First-principles data

Compound; Case; Functional; Remark; Reaction energy of the ligand uptake step [eV]
ZrF4 in amorphous form; reaction ZrBr2* + F* + HBr(g) → ZrBr3* + HF(g) at a top Zr atom (originally bonded to 6 F), in-plane supercell area: 1.39 nm2; r2SCAN+rVV10; "not checked against measurements; a state may be metastable; one site of one small amorphous model"; 0.84
six-coordinate site of α-AlF3(01-12); reaction Al* + F* + H2O(g) → Al(OH)* + HF(g) at a top Al atom (originally bonded to 6 F), in-plane supercell area: 1.92 nm2; ωB97M-V//r2SCAN+rVV10; not checked against measurements; 0.05
SrF2 (111); reaction Sr* + en(g) → Sr(en)* (en = ethylenediamine) at a top Sr atom (originally bonded to 7 F), in-plane supercell area: 1.29 nm2; rev-vdW-DF2//r2SCAN+rVV10; not checked against measurements; -0.80
fivefold site of ScF3(100); reaction ScI* + F* + HI(g) → ScI2* + HF(g) at a top Sc atom (originally bonded to 5 F), in-plane supercell area: 1.62 nm2; rev-vdW-DF2//r2SCAN+rVV10; "not checked against measurements; a state may be metastable; includes a rearrangement of the surface"; 0.34
bare β-Ga2O3(010); reaction Ga* + Hacnac(g) → Ga(acnac)* + H* (on O) (acnac = 4-iminopent-2-en-2-olate) at a top Ga atom (originally bonded to 3 O), 1.37 nm² cell; r2SCAN+rVV10; "not checked against measurements; the surface is metastable, as it has a lower form"; -3.94
fluorinated (-111) surface of monoclinic ZrO2 with 18.0 F atoms per nm²; "reaction Zr* + F* + Hhfac(g) → Zr(hfac)* + HF(g) at a top Zr atom (originally bonded to 6 F; already out on the surface, 6.4 Å from its lattice site), with surface reconstruction, 1.33 nm² surface cell"; r2SCAN+rVV10; "not checked against measurements; the surface has many rebuilt forms, and lower ones may exist; the surface is metastable, as it has a lower form"; -0.58
a-SiO2 carrying 1.4 free OH nm⁻²; reaction Si(CH3COO)* + CH3COOH(g) → Si(CH3COO)2* + H* (on O) at a top Si atom (originally bonded to 4 O), in-plane supercell area: 1.45 nm2; RPBE//r2SCAN+rVV10; "not checked against measurements; a state may be metastable; another Si also takes a fifth neighbour, which the equation doesn't show; one patch of a glass that a learned potential made; the site is in a strained three-membered ring; the surface is metastable, as it has a lower form"; 0.12
AgCl (100); reaction Ag* + THF(g) → Ag(THF)* at a top Ag atom (originally bonded to 4 Cl), in-plane supercell area: 1.81 nm2; r2SCAN+rVV10; "not checked against measurements; the whole slab distorted, so it may not be the real surface"; -0.71